Simulation summary

Task: estimate the PBEsol on HSE06 geometries result for Hf-site La next to Hf-site Ta in hafnium oxide (No. 29) (charge +1, spin 1/2, about C1 symmetry, nucleus: O with 1 O at 2.07 Å and 4 Hf at 2.19 to 2.32 Å, 2.07 Å from the atom with the most spin) (remark: a lower, rearranged state exists; the electron may be partly the host's own).
Answer: isotropic hyperfine parameter a for ¹⁷O -47.0 MHz, uniaxial hyperfine constant b of the oxygen-17 nucleus (A∥ = a + 2b) -56.5 MHz, ¹⁷O quadrupole coupling constant -5.19 MHz and N↑ − N↓ in the atom's Voronoi cell 0.355 electrons

Task: estimate the DFT (r2SCAN) result for P_Ni at the NiSi2(111) (Si-terminated)/TiN(111) (N-terminated) coincidence interface (most stable site, one solute atom per 0.88 nm², matched at 7:12 surface cells, rotated by 10.9°, TiN strained by -2.8% and -2.8%) (remark: an idealized interface, with no sites tried inside the TiN).
Answer: smallest P-Si spacing around the P solute 2.28 Å, smallest P-N spacing around the P solute 2.96 Å, Q_Bader(P solute) -1.55 e and volume of the Voronoi polyhedron around the P solute 15.8 Å3

Q: What does rev-vdW-DF2 give for an ordered monolayer of the alkyne C20H38 (R-C≡CH → RCC* + ½ H2, R = octadecyl) on clean TiN(100) (remark: this kind of calculation missed its lab check)?
A: The grafting density giving the lowest per-molecule energy (of 3.2, 3.74 and 4.48) is 3.20 molecules/nm².

Q: What does r2SCAN ΔSCF on r2SCAN+rVV10 geometries give for an O atom (in C5H2F5O2; bonded to H and C, and to Al of the surface; donating an H bond to O) of reacted hexafluoroacetylacetone (enol) (split into C5H2F5O2 (on Al and N) and F (on Al)) on bare AlN(10-10) (coverage 1.08 per nm²) (remark: its lab check passed, but had no case like this; other products may be lower)?
A: The O 1s BE (vs. E_vac of the adsorbate-free surface, one-point calibration to experiment) is 539.41 eV.

Q: What does PBE0-D3(BJ)/SMD//B3LYP-D4 give for the reaction of the HF2⁻ anion with Hf(OH)3–OHf(OH)3 (model compound for HfO2) that cleaves the Hf–O linkage in water (3 further explicit waters, etchant at 1 mol/L, a path on which the metal first binds the new group) (remark: this method missed its lab check; includes the metal's uptake of water; the metal may hold too few waters; forms with a further bridge, which can be much lower, were left out)?
A: The G(product complex) − G(separated reactants) at 25 °C is -131.4 kJ mol⁻¹.

Task: estimate the harmonic transition-state theory on RPBE//rev-vdW-DF2 result for the reaction Ta(N(CH3)2)5(NH)* → Ta(HN(CH3)2)(N(CH3)2)4N* on N-terminated ε-TaN(10-11) (remark: only an estimate, as no saddle converged).
Answer: log10 k_f(200 °C) in s⁻¹ 5.5, log10 k_f(300 °C) in s⁻¹ 7.0, log10 k_f(400 °C) in s⁻¹ 8.1 and base-10 logarithm of the reverse reaction rate constant in s⁻¹ at 300 °C 2.8

Task: estimate the DFT (r2SCAN) result for an O atom (bonded to 1 Ga and 2 Zn; 3.95 Å from the defect) at an O vacancy holding two H (charge 0; as two H on metals; the missing O was bonded to 3 Ga; nearest metals Ga at 1.7 Å, Ga at 1.9 Å, Ga at 2.3 Å, Ga at 3.3 Å and Ga at 3.4 Å) in amorphous GaZnO_x (Ga/Zn = 5/1) (remark: such values missed their lab check; a learned potential made the glass).
Answer: C_Q(¹⁷O) 5.49 MHz and η_Q 0.26

Task: estimate the rev-vdW-DF2 result for the band of the bend of OH bonded to two Zn (the lower in wavenumber of 2 such; one mode per cell) at the reacting site after the step O-H* + Si(OEt)4 → O-Si(OEt)3* + EtOH on a-InGaZnO4 terminated by OH at an areal density of 6.9 nm⁻² (1.2 nm² cell) (remark: such values missed their lab check in r2SCAN+rVV10; one small patch, and a learned potential made the glass; the product may have lower forms).
Answer: wave number (harmonic) 835 cm⁻¹